First-principles data

rev-vdW-DF2 gives an ordered monolayer of the silanetriol C6H7F9O3Si (O-H* + R-Si(OH)3 → O-Si(OH)2R* + H2O, R = 1H,1H,2H,2H-perfluorohexyl) on α-SiO2(0001) (quartz) bearing 9.7 geminal Si-OH groups per nm² (surface density 3.25 molecules per nm², 2 in each cell) (remark: not checked against measurements; the silanes aren't cross-linked) a per-molecule reaction energy ΔEr (from the uncoated surface and gaseous reactant, ΔEr < 0 favorable) of -0.75 eV and an energy change per unit area on reaction of the gas with the uncoated surface (negative if energy is released) of -2.4 eV/nm².
r2SCAN+rVV10 on rev-vdW-DF2 geometries predicts that an ordered monolayer of the thiol C8H18S (R-SH → RS* + H*, R = octyl, H* on a surface anion) on bare monoclinic ZrO2(-111) (4.51 molecules per nm², 2 per cell) (remark: not checked against measurements; protons moved, so the layer isn't quite the equation's product) has a per-molecule reaction energy ΔEr (from the uncoated surface and gaseous reactant, ΔEr < 0 favorable) of -1.81 eV.
BEEF-vdW on rev-vdW-DF2 geometries gives an ordered monolayer of the alcohol C8H18O (R-OH → RO* + ½ H2, R = octyl) on (0001) face of bare cobalt (surface density 5.44 molecules per nm², 2 in each cell) (remark: not checked against measurements) a per-molecule reaction energy ΔEr (from the uncoated surface and gaseous reactant, ΔEr < 0 favorable) of -0.71 eV and a bare-substrate work function of 5.14 eV.
rev-vdW-DF2 predicts that an ordered monolayer of the thiol C12H10S (R-SH → RS* + ½ H2, R = biphenyl-4-yl) on bare TiN(100) (3.74 molecules per nm², 1 per cell) (remark: not checked against measurements) has a per-molecule reaction energy ΔEr (from the uncoated surface and gaseous reactant, ΔEr < 0 favorable) of -1.88 eV, an energy change per unit area on reaction of the gas with the uncoated surface (negative if energy is released) of -7.0 eV/nm² and a bare-substrate work function of 3.20 eV.
BEEF-vdW on rev-vdW-DF2 geometries gives an ordered monolayer of the phosphonic acid C10H6F17O3P (R-PO(OH)2 → RPO3H* + ½ H2, R = 1H,1H,2H,2H-perfluorodecyl) on (110) face of bare tantalum (surface density 3.26 molecules per nm², 1 in each cell) (remark: not checked against measurements) a per-molecule reaction energy ΔEr (from the uncoated surface and gaseous reactant, ΔEr < 0 favorable) of -3.29 eV and a bare-substrate work function of 4.99 eV.
BEEF-vdW on rev-vdW-DF2 geometries predicts that an ordered monolayer of the phosphonic acid C11H25O3P (R-PO(OH)2 → RPO3H* + ½ H2, R = undecyl) on (0001) face of bare ruthenium (surface density 3.17 molecules per nm², 1 in each cell) (remark: not checked against measurements) has a per-molecule reaction energy ΔEr (from the uncoated surface and gaseous reactant, ΔEr < 0 favorable) of -2.05 eV and a bare-substrate work function of 5.23 eV.
BEEF-vdW on rev-vdW-DF2 geometries predicts that an ordered monolayer of the thiol C2H6S (R-SH → RS* + H*, R = ethyl, H* on a surface anion) on (001) face of bare monoclinic HfO2 (surface density 2.53 molecules per nm², 2 in each cell) (remark: not checked against measurements) has a per-molecule reaction energy ΔEr (from the uncoated surface and gaseous reactant, ΔEr < 0 favorable) of -1.26 eV.
r2SCAN+rVV10 on rev-vdW-DF2 geometries gives an ordered monolayer of the phosphonic acid C6H6F9O3P (R-PO(OH)2 → RPO3H* + ½ H2, R = 1H,1H,2H,2H-perfluorohexyl) on (110) face of bare molybdenum (surface density 2.86 molecules per nm², 1 in each cell) (remark: not checked against measurements) a per-molecule reaction energy ΔEr (from the uncoated surface and gaseous reactant, ΔEr < 0 favorable) of -3.38 eV and a bare-substrate work function of 4.76 eV.
rev-vdW-DF2 predicts that an ordered monolayer of the thiol C6HF5S (R-SH → RS* + H*, R = pentafluorophenyl, H* on a surface anion) on pristine (0001) face of the α polymorph of Al2O3 (surface density 2.56 molecules per nm², 1 in each cell) (remark: not checked against measurements) has a per-molecule reaction energy ΔEr (from the uncoated surface and gaseous reactant, ΔEr < 0 favorable) of -1.99 eV and an energy change per unit area on reaction of the gas with the uncoated surface (negative if energy is released) of -5.1 eV/nm².
optB88-vdW on rev-vdW-DF2 geometries predicts that an ordered monolayer of the thiol C18H38S (R-SH → RS* + H*, R = octadecyl, H* on a surface anion) on uncoated AlN(10-10) substrate (surface density 3.24 molecules per nm², 1 in each cell) (remark: not checked against measurements) has a per-molecule reaction energy ΔEr (from the uncoated surface and gaseous reactant, ΔEr < 0 favorable) of -5.04 eV.
r2SCAN+rVV10 on rev-vdW-DF2 geometries predicts that an ordered monolayer of the thiol C11H24S (R-SH → RS* + ½ H2, R = undecyl) on bare Au(111) (3.92 molecules per nm², 2 per cell) (remark: not checked against measurements; without the metal adatoms that real thiolates bind; without the herringbone reconstruction) has a per-molecule reaction energy ΔEr (from the uncoated surface and gaseous reactant, ΔEr < 0 favorable) of -1.52 eV.
r2SCAN+rVV10 on rev-vdW-DF2 geometries gives an ordered monolayer of the alkyne C20H38 (Ge-H* + R-C≡CH → Ge-CH=CHR*, R = octadecyl) on (100)-oriented germanium (2x1 reconstruction, each dimer atom passivated by one hydrogen atom) (surface density 3.13 molecules per nm², 1 in each cell) (remark: not checked against measurements) a per-molecule reaction energy ΔEr (from the uncoated surface and gaseous reactant, ΔEr < 0 favorable) of -3.51 eV.
BEEF-vdW on rev-vdW-DF2 geometries predicts that an ordered monolayer of the thiol C8H18S (R-SH → RS* + H*, R = octyl, H* on a surface anion) on (001) face of bare monoclinic WO3 (surface density 1.84 molecules per nm², 1 in each cell) (remark: not checked against measurements; protons moved, so the layer isn't quite the equation's product) has a per-molecule reaction energy ΔEr (from the uncoated surface and gaseous reactant, ΔEr < 0 favorable) of -1.00 eV.
r2SCAN+rVV10 on rev-vdW-DF2 geometries predicts that an ordered monolayer of the carboxylic acid C3H6O2 (R-COOH → RCOO* + ½ H2, R = ethyl) on (110) face of bare tungsten (surface density 4.04 molecules per nm², 2 in each cell) (remark: not checked against measurements) has a per-molecule reaction energy ΔEr (from the uncoated surface and gaseous reactant, ΔEr < 0 favorable) of -2.37 eV and a bare-substrate work function of 5.02 eV.
r2SCAN+rVV10 on rev-vdW-DF2 geometries gives an ordered monolayer of the thiol C4H10S (R-SH → RS* + ½ H2, R = butyl) on bare Ir(111) (5.24 molecules per nm², 1 per cell) (remark: not checked against measurements; a thicker slab probably binds a little more strongly) a per-molecule reaction energy ΔEr (from the uncoated surface and gaseous reactant, ΔEr < 0 favorable) of -2.01 eV.
BEEF-vdW on rev-vdW-DF2 geometries gives an ordered monolayer of the phosphonic acid C18H39O3P (R-PO(OH)2 → RPO3* + H2, R = octadecyl) on (100) face of bare copper (surface density 4.51 molecules per nm², 2 in each cell) (remark: not checked against measurements) a per-molecule reaction energy ΔEr (from the uncoated surface and gaseous reactant, ΔEr < 0 favorable) of -1.71 eV and a bare-substrate work function of 4.73 eV.
optB88-vdW on rev-vdW-DF2 geometries gives an ordered monolayer of the thiol C4H10S (R-SH → RS* + H*, R = butyl, H* on a surface anion) on bare rutile SnO2(110) (surface density 4.66 molecules per nm², 2 in each cell) (remark: not checked against measurements; sensitive to the slab's thickness; the slab's gap closes, so charge may pass between its sides) a per-molecule reaction energy ΔEr (from the uncoated surface and gaseous reactant, ΔEr < 0 favorable) of -1.73 eV.
rev-vdW-DF2 gives an ordered monolayer of the thiol C8H18S (R-SH → RS* + ½ H2, R = octyl) on bare Ag(111) (3.97 molecules per nm², 2 per cell) (remark: not checked against measurements; without the metal adatoms that real thiolates bind) a per-molecule reaction energy ΔEr (from the uncoated surface and gaseous reactant, ΔEr < 0 favorable) of -1.28 eV and an energy change per unit area on reaction of the gas with the uncoated surface (negative if energy is released) of -5.1 eV/nm².
rev-vdW-DF2 predicts that an ordered monolayer of the alkyne C6H10 (Si-H* + R-C≡CH → Si-CH=CHR*, R = butyl) on H–Si(111) (one H on each surface Si) (surface density 3.91 molecules per nm², 2 in each cell) (remark: not checked against measurements) has a per-molecule reaction energy ΔEr (from the uncoated surface and gaseous reactant, ΔEr < 0 favorable) of -2.32 eV and an energy change per unit area on reaction of the gas with the uncoated surface (negative if energy is released) of -9.1 eV/nm².
rev-vdW-DF2 predicts that an ordered monolayer of the aminosilane C22H49NSi (O-H* + R-SiMe2(NMe2) → O-SiMe2R* + HNMe2, R = octadecyl) on 4H-SiC(0001), with one OH on each top Si atom (surface density 2.04 molecules per nm², 1 in each cell) (remark: not checked against measurements; on the hexagonally stacked one of this polytype's two terraces) has a per-molecule reaction energy ΔEr (from the uncoated surface and gaseous reactant, ΔEr < 0 favorable) of -1.55 eV and an energy change per unit area on reaction of the gas with the uncoated surface (negative if energy is released) of -3.2 eV/nm².